With HSE06, we obtain for a neutral Ca vacancy (site 2 of 2) in CaSb (P-62m) (36-atom cell) a calculated HOMO-LUMO gap of 0.000 eV. With HSE06, we obtain for Sc7NiI12 (R-3) a calculated HOMO-LUMO gap of 1.042 eV and a largest atomic spin magnetic moment of 0.694 Bohr magnetons. With GGA-PBEsol, we obtain for double perovskite La₂CoPtO₆ a calculated HOMO-LUMO gap of 0.021 eV. Calculations on the point defect N_{O} (site 4 of 4) in SrGa₂B₂O₇ (Cmcm) (with 3.57% nitrogen) with r2SCAN+D3(BJ)-ATM yield a calculated HOMO-LUMO gap of 1.315 eV. With HSE06, we obtain for a neutral Ni vacancy in La2YNi (Pnma) (32-atom cell) a calculated HOMO-LUMO gap of 0.000 eV. Calculations on a vanadium-for-La substitution in rhombohedral LaAlO₃ (R-3c) (1 in every 8 substituted) with HISS yield a calculated HOMO-LUMO gap of 5.475 eV, a M_tot per cell of 2 Bohr magnetons and a largest atomic spin magnetic moment of 1.666 Bohr magnetons. With r2SCAN+rVV10, we obtain for the neutral point defect Vac_{O} (site 4 of 4) in InCu₃Ga₄O₈ (Pmm2) (calculated in a cell of 32 atoms) a calculated HOMO-LUMO gap of 0.000 eV. With DD-PBE0, we obtain for the point defect Bi_{Se} (site 1 of 4) in Zn₃Se₂Te (P3m1) (1 in every 16 substituted) a calculated HOMO-LUMO gap of 0.000 eV. Calculations on the neutral point defect Vac_{As} (site 2 of 5) in In₄Ga₂PAs₅ (Pmm2) (calculated in a cell of 24 atoms) with LDA yield a calculated HOMO-LUMO gap of 0.000 eV. Calculations on the point defect Cl_{O} in double perovskite Sr₂CoNbO₆ (Fm-3m) (1 in every 24 substituted) with DD-RSH-CAM yield a calculated HOMO-LUMO gap of 2.570 eV, a M_tot per cell of 15 Bohr magnetons and a largest atomic spin magnetic moment of 3.443 Bohr magnetons. Calculations on In₇As₅Sb₂ (Cm) with rev-vdW-DF2 yield a calculated HOMO-LUMO gap of 0.000 eV. Calculations on Sn substituting for Sc in La2ScTaO7 (Imma) (1 in 4) with DD-r2SCANH yield a calculated HOMO-LUMO gap of 0.000 eV, a M_tot per cell of 1 Bohr magnetons and a largest atomic spin magnetic moment of 0.133 Bohr magnetons. With HISS, we obtain for Tl2PdFBr3 (Amm2) a calculated HOMO-LUMO gap of 2.068 eV. With HSE06+D3(BJ), we obtain for the neutral point defect Vac_{Zr} in ZrBr₂I₂ (C2/c) (calculated in a cell of 30 atoms) a calculated HOMO-LUMO gap of 1.389 eV. Calculations on V3Zn2N (P4132) with BEEF-vdW yield a calculated HOMO-LUMO gap of 0.000 eV. Calculations on the point defect Ge_{Sb} (site 4 of 4) in CdIn₄Sb₄S (Cm) (1 in every 12 substituted) with TPSS yield a calculated HOMO-LUMO gap of 0.000 eV. Calculations on the point defect Ge_{As} (site 1 of 2) in Ga₄As₃Bi (Amm2) (with 8.33% germanium) with PBEsol+D3 yield a calculated HOMO-LUMO gap of 0.000 eV. Calculations on the neutral point defect Vac_{Ga} (site 2 of 6) in Ga₈N₇P (Cm) (calculated in a cell of 32 atoms) with HSE06 yield a calculated HOMO-LUMO gap of 0.000 eV, a M_tot per cell of 1 Bohr magnetons and a largest atomic spin magnetic moment of 0.205 Bohr magnetons. Calculations on the point defect Al_{Si} (site 2 of 4) in SnSi₂ (P2/m) (1 in every 16 substituted) with r²SCAN yield a calculated HOMO-LUMO gap of 0.000 eV. With r²SCAN, we obtain for AuCoS₂ (P2/c) a calculated HOMO-LUMO gap of 0.168 eV. Calculations on the point defect Se_{As} (site 1 of 2) in Cd₂Sn₂As₃Sb (C2) (1 in every 12 substituted) with LDA yield a calculated HOMO-LUMO gap of 0.000 eV. Calculations on the neutral point defect P_{In} in In₂Al₂PAs₃ (P-4m2) (calculated in a cell of 32 atoms) with HLE16 yield a calculated HOMO-LUMO gap of 0.412 eV. Calculations on the point defect P_{O} (site 3 of 4) in TiVO₄ (P-1) (1 in every 24 substituted) with GGA-PBEsol yield a calculated HOMO-LUMO gap of 0.092 eV. Calculations on V substituting for Cr in SrMnCr2O8 (P-3) (1 in 6) with r2SCAN+rVV10 (remark: not the ground state) yield a calculated HOMO-LUMO gap of 0.000 eV.